Computed values

ωB97M-V/SMD//B3LYP-D4 gives transition state 1 of the Si(NH2)F2-NHSiH3 + H2PO4⁻ reaction in water (Si-N cleavage, silicon nitride cluster model) (3 further explicit waters, etchant at 1 mol/L, associative path; at this point: Si-O forms and H transfer) a Si–N(leaving group) Wiberg bond index of 0.83, a net atomic charge of the silicon centre from intrinsic atomic orbitals of 1.92 e, an IAO partial charge of the leaving nitrogen atom of -1.19 e and a Si-O Wiberg bond order (forming bond) of 0.20. ωB97M-V/SMD//B3LYP-D4 gives intermediate 1 for Si-N cleavage of Si(NH2)2(OH)-NHSiH3 (Si3N4 cluster model) by HF in aqueous solution (4 further explicit waters, etchant at 1 mol/L, associative path; at this point: adduct) a Si–N(leaving group) Wiberg bond index of 0.76, a net atomic charge of the silicon centre from intrinsic atomic orbitals of 1.81 e, an IAO partial charge of the leaving nitrogen atom of -1.19 e and a Wiberg index of the Si–F bond just formed of 0.48. ωB97M-V/SMD//B3LYP-D4 gives the fourth transition state in the aqueous cleavage of the Si-N bond of SiF3-NHSiH3 (a cluster model of silicon nitride) by water (helped by H2SO4) (3 further explicit waters, etchant at 1 mol/L, its parts already together, associative path; at this point: Si-O breaks and H transfer) a Si–N(leaving group) Wiberg bond index of 0.47, a net atomic charge of the silicon centre from intrinsic atomic orbitals of 1.95 e and an IAO partial charge of the leaving nitrogen atom of -0.93 e. ωB97M-V/SMD//B3LYP-D4 predicts that the first transition state in the aqueous cleavage of the Si-N bond of Si(NH2)2-NH in the ring Si(NH2)2NH(SiH2NH)3 (a cluster model of silicon nitride) by H3PO4 (3 further explicit waters, etchant at 1 mol/L, associative path; at this point: Si-O forms) has a Si–N(leaving group) Wiberg bond index of 0.80, a net atomic charge of the silicon centre from intrinsic atomic orbitals of 1.77 e, an IAO partial charge of the leaving nitrogen atom of -1.17 e and a Si-O Wiberg bond order (forming bond) of 0.04. ωB97M-V/SMD//B3LYP-D4 predicts that the fourth intermediate in the aqueous cleavage of the Si-N bond of Si(NH2)2-NH in the ring Si(NH2)2NH(SiH2NH) (a cluster model of silicon nitride) by water (helped by H3PO4) (3 further explicit waters, etchant at 1 mol/L, associative path; at this point: adduct) has a Si–N(leaving group) Wiberg bond index of 0.81, an IAO partial charge of the leaving nitrogen atom of -1.18 e and a Wiberg index of the Si–O bond just formed of 0.81. ωB97M-V/SMD//B3LYP-D4 gives the first intermediate in the aqueous cleavage of the Si-N bond of SiF2-NH in the ring SiF2NH(SiH2NH) (a cluster model of silicon nitride) by HF2⁻ (3 further explicit waters, etchant at 1 mol/L, associative path; at this point: adduct) a Si–N(leaving group) Wiberg bond index of 0.57, a net atomic charge of the silicon centre from intrinsic atomic orbitals of 1.92 e and an IAO partial charge of the leaving nitrogen atom of -1.17 e. ωB97M-V/SMD//B3LYP-D4 gives the second transition state (TS2) on the pathway in which OH⁻ attacks SiF3-N(CH3)SiH3 (a cluster representing SiCN) in water and breaks its Si–N bond (3 further explicit waters, etchant at 1 mol/L, associative path; at this point: H transfer) a Si–N(leaving group) Wiberg bond index of 0.51, a net atomic charge of the silicon centre from intrinsic atomic orbitals of 1.97 e and an IAO partial charge of the leaving nitrogen atom of -0.90 e. ωB97M-V/SMD//B3LYP-D4 predicts that the second intermediate (INT2) in Si-N bond cleavage by OH⁻(aq) in silicon nitride represented by the cluster Si(OH)3-NHSiH3 (4 further explicit waters, etchant at 1 mol/L, associative path; at this point: adduct) has a Si–N(leaving group) Wiberg bond index of 0.37, a net atomic charge of the silicon centre from intrinsic atomic orbitals of 1.85 e and an IAO partial charge of the leaving nitrogen atom of -0.94 e. ωB97M-V/SMD//B3LYP-D4 gives TS4 of Si-N bond breaking in Si(NH2)2(OH)-NHSiH3 (SiN_x cluster model) by HF in water (4 further explicit waters, etchant at 1 mol/L, associative path; at this point: Si-N breaks) a Si–N(leaving group) Wiberg bond index of 0.10, a net atomic charge of the silicon centre from intrinsic atomic orbitals of 1.85 e and an IAO partial charge of the leaving nitrogen atom of -1.01 e. ωB97M-V/SMD//B3LYP-D4 predicts that the third transition state in the aqueous cleavage of the Si-N bond of SiF3-NHSiF3 (a cluster model of silicon nitride) by F⁻ (3 further explicit waters, etchant at 1 mol/L, associative path; at this point: 3 H transfers) has a Si–N(leaving group) Wiberg bond index of 0.48, a net atomic charge of the silicon centre from intrinsic atomic orbitals of 1.94 e and an IAO partial charge of the leaving nitrogen atom of -1.18 e. ωB97M-V/SMD//B3LYP-D4 gives the fourth first-order saddle point for rupture of the Si-N bond of the Si(NH2)2(OH)-N(SiH3)2 cluster (a model of silicon nitride) by H2PO4⁻ in aqueous solution (3 further explicit waters, etchant at 1 mol/L, associative path; at this point: Si-N breaks) a Si–N(leaving group) Wiberg bond index of 0.19, a net atomic charge of the silicon centre from intrinsic atomic orbitals of 1.82 e and an IAO partial charge of the leaving nitrogen atom of -1.16 e. ωB97M-V/SMD//B3LYP-D4 predicts that the first transition state in the aqueous cleavage of the Si-N bond of Si(CH2SiH3)(OH)2-NHSiH3 (a cluster model of SiCN) by HF with HCl (3 further explicit waters, etchant at 1 mol/L, its parts already together, associative path; at this point: Si-F forms) has a Si–N(leaving group) Wiberg bond index of 0.52, a net atomic charge of the silicon centre from intrinsic atomic orbitals of 1.77 e, an IAO partial charge of the leaving nitrogen atom of -0.94 e and a Si-F Wiberg bond order (forming bond) of 0.14. ωB97M-V/SMD//B3LYP-D4 predicts that transition state 3 for Si-N bond scission of SiF3-N(SiH3)2 (cluster model of Si3N4) by H2O in water (no further explicit waters, etchant at 1 mol/L, associative path; at this point: Si-N breaks) has a Si–N(leaving group) Wiberg bond index of 0.13, a net atomic charge of the silicon centre from intrinsic atomic orbitals of 2.09 e and an IAO partial charge of the leaving nitrogen atom of -1.16 e. ωB97M-V/SMD//B3LYP-D4 gives transition state 3 of H3O⁺-promoted hydrolytic cleavage of the Si-N bond in the silicon nitride model cluster SiF3-NHSi(NH2)3, aqueous (3 further explicit waters, etchant at 1 mol/L, associative path; at this point: H transfer) a Si–N(leaving group) Wiberg bond index of 0.59, a net atomic charge of the silicon centre from intrinsic atomic orbitals of 1.99 e and an IAO partial charge of the leaving nitrogen atom of -1.08 e. ωB97M-V/SMD//B3LYP-D4 predicts that the second TS of Si-N bond breaking in the Si₃N₄ model cluster SiF3-NHSiH3 by F⁻ in aqueous solution (6 further explicit waters, etchant at 1 mol/L, associative path; at this point: Si-O forms) has a Si–N(leaving group) Wiberg bond index of 0.72, a net atomic charge of the silicon centre from intrinsic atomic orbitals of 1.96 e, an IAO partial charge of the leaving nitrogen atom of -1.19 e and a Si-O Wiberg bond order (forming bond) of 0.13. ωB97M-V/SMD//B3LYP-D4 predicts that IM2 in H2O-driven scission of the Si–N bond of the silicon nitride model cluster SiF3–NHSi(OH)3 in water (3 further explicit waters, in pure water, associative path; at this point: adduct) has a Si–N(leaving group) Wiberg bond index of 0.75, a net atomic charge of the silicon centre from intrinsic atomic orbitals of 1.97 e, an IAO partial charge of the leaving nitrogen atom of -1.22 e and a Wiberg index of the Si–O bond just formed of 0.64.